First-principles data

* AbA–BcB stacking of bilayer MoSSe with its Se-Mo-S sheets in Se-to-Se contact, in-plane lattice strained -4% along both axes, site letters run upward, cations lowercase and anions uppercase: rev-vdW-DF2 with spin-orbit coupling (remark: not checked against measurements) Ev(K) vs. top-surface vacuum level -6.025 eV, contribution of layer 1 from the bottom to the valence band maximum 1 %, contribution of layer 2 from the bottom to the valence band maximum 99 %, conduction band minimum at 0.56 of the way along Γ–K relative to the top vacuum level -4.877 eV, layer 1 character of the conduction-band minimum (bottom layer = 1) 54 %, layer 2 character of the conduction-band minimum (bottom layer = 1) 46 %